{"compound": "Zr2Co", "space_group": "I4/mcm", "method": "r2SCAN", "lowest zone-center optical phonon frequency (negative if imaginary) [cm-1]": 87.14}
{"compound": "SnCdCu2Se2Te2", "space_group": "Fmm2", "method": "PET-OMAD-S (machine-learned potential)", "lowest zone-center optical phonon frequency (negative if imaginary) [cm-1]": 43.36, "average lattice thermal conductivity at 300 K [W m-1 K-1]": 3.913, "directionally averaged lattice thermal conductivity at 300 K without isotope scattering [W m-1 K-1]": 3.959}
{"compound": "BaH2CdO2Cl2", "space_group": "P3m1", "method": "HSE06", "lowest zone-center optical phonon frequency (negative if imaginary) [cm-1]": 37.44}
{"compound": "CoPdGe4", "space_group": "R-3m", "system": "-1% biaxial strain in the (0001) plane", "method": "r2SCAN", "lowest zone-center optical phonon frequency (negative if imaginary) [cm-1]": 58.76}
{"compound": "BaO", "space_group": "P63/mmc", "method": "LDA", "lowest zone-center optical phonon frequency (negative if imaginary) [cm-1]": 73.97}
{"compound": "Ag2Cs3Cl2Br3", "space_group": "I4/mmm", "system": "-1% uniaxial strain along [110]", "method": "r2SCAN", "lowest zone-center optical phonon frequency (negative if imaginary) [cm-1]": 15.52, "orientationally averaged electronic relative permittivity εr,∞": 2.892, "n∞ (orientational average)": 1.701}
{"compound": "1T-TaS2", "space_group": "P-3m1", "method": "rVV10", "lowest zone-center optical phonon frequency (negative if imaginary) [cm-1]": 205.0}
{"compound": "PbSe2", "space_group": "Pa-3", "system": "+2.4% biaxial strain in the (111) plane", "method": "GFN1-xTB (tight binding)", "lowest zone-center optical phonon frequency (negative if imaginary) [cm-1]": 34.01}
{"compound": "BeHg3S2Te2", "space_group": "R3m", "method": "r2SCAN", "lowest zone-center optical phonon frequency (negative if imaginary) [cm-1]": 10.89}
{"compound": "TaInO4", "space_group": "Cmmm", "method": "r2SCAN", "lowest zone-center optical phonon frequency (negative if imaginary) [cm-1]": 10.00}
{"compound": "WPt2Ni", "space_group": "Pmmm", "method": "EAM (force field)", "lowest zone-center optical phonon frequency (negative if imaginary) [cm-1]": 69.90}
{"compound": "AuPt5", "space_group": "P4/mmm", "system": "at 15 GPa", "method": "PBEsol", "lowest zone-center optical phonon frequency (negative if imaginary) [cm-1]": 56.88}